HSE06+rVV10 on r2SCAN+rVV10 geometries predicts that one Zn atom on free-standing monolayer h-BN with a single N vacancy (remark: the same calculation in r2SCAN+rVV10 missed its lab check) has a depth of the deepest binding site below the free-atom energy (positive if bound) of 0.49 eV, an energy of the transition state for crossing the sheet, with the free atom as zero of 3.24 eV, a ΔE$_{min}$ (ref. adatom on pristine sheet) of -0.35 eV and an E$_{TS}$ for penetration vs. adatom on the pristine sheet of 3.38 eV.
HSE06+rVV10 on r2SCAN+rVV10 geometries predicts that one nickel atom on a free-standing graphene sheet with a single carbon vacancy (remark: the same calculation in r2SCAN+rVV10 missed its lab check) has a depth of the deepest binding site below the free-atom energy (positive if bound) of 5.88 eV, an energy of the transition state for crossing the sheet, with the free atom as zero of -3.70 eV, a ΔE$_{min}$ (ref. adatom on pristine sheet) of -5.31 eV and an E$_{TS}$ for penetration vs. adatom on the pristine sheet of -3.14 eV.
HSE06+rVV10 on r2SCAN+rVV10 geometries predicts that lone antimony atom on a free-standing one-layer 1H-WS$_{2}$ membrane with one missing S atom in the top face (remark: the same calculation in r2SCAN+rVV10 missed its lab check) has a depth of the deepest binding site below the free-atom energy (positive if bound) of 3.42 eV, an energy of the transition state for crossing the sheet, with the free atom as zero of 4.50 eV, a ΔE$_{min}$ (ref. adatom on pristine sheet) of -3.14 eV and an E$_{TS}$ for penetration vs. adatom on the pristine sheet of 4.78 eV.
RPBE on r2SCAN+rVV10 geometries gives single hafnium atom on free-standing graphene with a triple vacancy (remark: the same calculation in r2SCAN+rVV10 missed its lab check) a depth of the deepest binding site below the free-atom energy (positive if bound) of 7.99 eV, an energy of the transition state for crossing the sheet, with the free atom as zero of -7.90 eV, a ΔE$_{min}$ (ref. adatom on pristine sheet) of -7.10 eV and an E$_{TS}$ for penetration vs. adatom on the pristine sheet of -7.02 eV.
RPBE on rev-vdW-DF2 geometries predicts that one Al atom on defect-free freestanding single-layer 1H-NbS$_{2}$ (remark: the same calculation in r2SCAN+rVV10 missed its lab check) has a depth of the deepest binding site below the free-atom energy (positive if bound) of 3.29 eV and an energy of the transition state for crossing the sheet, with the free atom as zero of -0.54 eV.
RPBE on rescaled r2SCAN geometries predicts that the Al–Al solute pair (both atoms on Rh lattice sites) in Rh (space group Fm$\bar{3}$m) (108-site supercell, 3.80 Å apart, on lattice sites 3.81 Å apart, sharing 4 host neighbours) (remark: the same calculation in r2SCAN missed its lab check on indium's pairs in Cu and Ag) has an E$_{b}$ (positive if bound) of -0.087 eV.
HSE06+rVV10 on r2SCAN+rVV10 geometries predicts that one Zr atom on a free-standing graphene membrane with a N-substituted one-ring nanopore (6 C atoms missing, 6 rim atoms replaced by N) (remark: the same calculation in r2SCAN+rVV10 missed its lab check) has a depth of the deepest binding site below the free-atom energy (positive if bound) of 7.98 eV and a ΔE$_{min}$ (ref. adatom on pristine sheet) of -5.97 eV.
r2SCAN+rVV10 gives single Ni atom on S-deficient freestanding monolayer 1T-HfS$_{2}$, one S atom removed from the top surface (remark: this method missed its lab check) a depth of the deepest binding site below the free-atom energy (positive if bound) of 4.61 eV, an energy of the transition state for crossing the sheet, with the free atom as zero of -2.98 eV, an energy at the most stable site relative to bulk Ni of 0.23 eV, a saddle-point energy for Ni permeation through the sheet, relative to bulk Ni of 1.86 eV, a ΔE$_{min}$ (ref. adatom on pristine sheet) of -0.39 eV and an E$_{TS}$ for penetration vs. adatom on the pristine sheet of 1.24 eV.
PBEsol on rescaled r2SCAN geometries gives the complex formed by two interstitial oxygen atoms in AlRu (space group Pm$\bar{3}$m) (CsCl type structure, 108-site supercell, 3.73 Å apart, sharing no host neighbours, each O beside 2 Al and 3 Ru) (remark: not checked against measurements; the interaction reaches far, so further shells and periodic images may matter) an E$_{b}$ (positive if bound) of -0.219 eV.
rev-vdW-DF2 on r2SCAN+rVV10 geometries predicts that single Mn atom on unsupported 1H-phase WS$_{2}$ monolayer with a pore left by removing one W and its full shell of six S (remark: the same calculation in r2SCAN+rVV10 missed its lab check; the empty opening is metastable) has a depth of the deepest binding site below the free-atom energy (positive if bound) of 5.66 eV and a ΔE$_{min}$ (ref. adatom on pristine sheet) of -5.22 eV.
RPBE on r2SCAN+rVV10 geometries gives one Rh atom on free-standing monolayer 1H-MoS2 with a 21.8° tilt boundary of pentagons and heptagons, with S-S bonds (remark: the same calculation in r2SCAN+rVV10 missed its lab check) a depth of the deepest binding site below the free-atom energy (positive if bound) of 5.27 eV, an energy of the transition state for crossing the sheet, with the free atom as zero of -3.56 eV, a ΔE$_{min}$ (ref. adatom on pristine sheet) of -2.91 eV and an E$_{TS}$ for penetration vs. adatom on the pristine sheet of -1.21 eV.
PBEsol on rescaled r2SCAN geometries gives a pair of substitutional Si and Cl atoms on the Cu sublattice of Cu (space group Fm$\bar{3}$m) (108-site supercell, 3.75 Å apart, on lattice sites 3.57 Å apart, sharing 4 host neighbours) (remark: the same calculation in r2SCAN missed its lab check on indium's pairs in Cu and Ag) an E$_{b}$ (positive if bound) of 0.057 eV.